Calculated properties

1. rhombohedral BaCaNI (space group R3m, rhombohedral): r2SCAN elastic shear modulus 22 GPa, E-modulus 56 GPa
2. Mg2Ni3Ga (space group R-3m): r2SCAN elastic shear modulus 70 GPa, E-modulus 178 GPa
3. rhombohedral RbHf7N8 (space group R-3m, rhombohedral): r2SCAN elastic shear modulus 128 GPa, E-modulus 318 GPa
4. triclinic HfGe8Si3Se24 (space group P1, triclinic): r²SCAN+rVV10 elastic shear modulus 13 GPa, E-modulus 33 GPa
5. Zr5ZnSb3 (space group P63/mcm): r2SCAN elastic shear modulus 75 GPa, E-modulus 187 GPa
6. tetragonal LiMgNiScO4 (space group P4/mmm, tetragonal): r²SCAN+U elastic shear modulus 122 GPa, E-modulus 299 GPa
7. monoclinic La4Au9Ga24 (space group C2/m, monoclinic): PBEsol elastic shear modulus 26 GPa, E-modulus 72 GPa
8. La9C48O8 (space group P-3m1): r2SCAN elastic shear modulus 79 GPa, E-modulus 194 GPa
9. orthorhombic Cs2SnF4 (space group Cmcm, orthorhombic): r2SCAN elastic shear modulus 8 GPa, E-modulus 19 GPa
10. monoclinic Hf2HgBBi2 (space group C2/m, monoclinic): PBEsol elastic shear modulus 19 GPa, E-modulus 51 GPa
11. rhombohedral Tc3CoGe4 (space group R3, rhombohedral): r2SCAN elastic shear modulus 95 GPa, E-modulus 244 GPa
12. monoclinic Zn5Al3CrTa3N12 (space group Pc, monoclinic): r2SCAN elastic shear modulus 68 GPa, E-modulus 181 GPa
13. hexagonal Hf7N (space group P6_3/mmc, hexagonal): r2SCAN elastic shear modulus 68 GPa, E-modulus 173 GPa
14. cubic Na3LiDy4Cu24O32 (space group Im-3, cubic): r²SCAN+U elastic shear modulus 50 GPa, E-modulus 137 GPa
15. orthorhombic ScAlN2 (space group Pna2_1, orthorhombic): r²SCAN+rVV10 elastic shear modulus 65 GPa, E-modulus 171 GPa
16. ScAlO3 perovskite: r2SCAN elastic shear modulus 132 GPa, E-modulus 331 GPa [measured: shear modulus = 140 GPa (perovskite, isotropic aggregate)]
17. B3CN3 (space group Cc): r2SCAN elastic shear modulus 94 GPa, E-modulus 227 GPa
18. monoclinic Li2MgSnSe4 (space group P2_1, monoclinic): r²SCAN+rVV10 elastic shear modulus 13 GPa, E-modulus 35 GPa
19. triclinic Ba4Mn3Ga(P2O7)4 (space group P1, triclinic): r²SCAN+U elastic shear modulus 29 GPa, E-modulus 74 GPa
20. orthorhombic Ru4Ga3Ge (space group Pmmm, orthorhombic): r2SCAN elastic shear modulus 95 GPa, E-modulus 250 GPa
21. cubic LiMnPd2 (space group Fm-3m, cubic): r2SCAN elastic shear modulus 47 GPa, E-modulus 124 GPa
22. tetragonal YPd5As (space group P4/mmm, tetragonal): r2SCAN elastic shear modulus 49 GPa, E-modulus 132 GPa
23. orthorhombic Cs6Ag3Ta2SbTe12 (space group Fddd, orthorhombic): r²SCAN+rVV10 elastic shear modulus 6 GPa, E-modulus 15 GPa
24. monoclinic Ag5Hf2F13 (space group C2/m, monoclinic): r²SCAN+rVV10 elastic shear modulus 15 GPa, E-modulus 41 GPa
25. orthorhombic CaLuSi2 (space group Pmmn, orthorhombic): r2SCAN elastic shear modulus 57 GPa, E-modulus 136 GPa
26. hexagonal InGaO3 (space group P6_3/mmc, hexagonal): r2SCAN elastic shear modulus 83 GPa, E-modulus 219 GPa
27. CaFe4(AsO4)2(SO4)4 (space group P-1): r²SCAN+rVV10 elastic shear modulus 38 GPa, E-modulus 94 GPa
28. tetragonal CdBeTe2 (space group P-4m2, tetragonal): r2SCAN elastic shear modulus 22 GPa, E-modulus 58 GPa
29. orthorhombic Hf2GaB2Bi (space group Imm2, orthorhombic): PBEsol elastic shear modulus 76 GPa, E-modulus 189 GPa
30. monoclinic MoP2 (space group Pm, monoclinic): PBEsol elastic shear modulus 65 GPa, E-modulus 161 GPa
31. rhombohedral Bi12RuO20 (space group R3, rhombohedral): r2SCAN elastic shear modulus 27 GPa, E-modulus 68 GPa
32. monoclinic MgZnPN3 (space group Cc, monoclinic): r²SCAN+rVV10 elastic shear modulus 97 GPa, E-modulus 247 GPa